Calculated properties

| Crystal | Space group | Case | measured | Method | Result |
|---|---|---|---|---|---|
| KMo2AgC2 | P-6m2 | - | - | PET-OMat-S (machine-learned potential) | E$_{form}$ 0.47 eV per atom |
| 3C-AlN | - | - | band gap 5.34 eV (zincblende) | HSEsol | calculated maximum bandgap in the neighbourhood of the Fermi energy 4.488 eV; calculated energy separation between the highest filled and lowest empty states 4.488 eV |
| (11$\bar{2}$0)-oriented ordered GaP$_{0.4}$As$_{0.6}$ surface | R3m, rhombohedral | thickness t = 5.9 Å | - | PBEsol | EA 4.95 eV |
| Sn$_{4}$GeS$_{3}$Te$_{2}$ | R3m, rhombohedral | - | - | MACE-MPA-0 (machine-learned potential) | lowest zone-centre optic mode frequency (negative when imaginary) 36.21 cm-1 |
| (110)-oriented CuAu-type PtNi surface | - | thickness t = 7.7 Å | - | PBE | net spin moment 0.51 μ_B/atom |
| (11$\bar{2}$0)-oriented NiGe surface | R$\bar{3}$m, rhombohedral | thickness t = 5.6 Å | - | PBEsol | mean nearest-neighbour distance 2.362 Å; z$_{max}$ − z$_{min}$ of the slab's atomic positions 4.225 Å; shortest interatomic distance d$_{min}$ 2.299 Å |
| NaK$_{3}$Se$_{2}$O$_{6}$ | P$\bar{3}$, trigonal | - | - | SevenNet-l3i5 (machine-learned potential) | Hill-averaged shear modulus G$_{H}$ 9.67 GPa; Young's modulus E in the Hill approximation 26.05 GPa; elastic stiffness constant C$_{11}$ 49.18 GPa; elastic stiffness constant C$_{12}$ 27.89 GPa; elastic stiffness constant C$_{13}$ 14.36 GPa; elastic stiffness constant C$_{33}$ 45.57 GPa |
| Mo$_{2}$W | Fmmm, orthorhombic | - | - | SevenNet-l3i5 (machine-learned potential) | E$_{form}$ -0.02 eV per atom |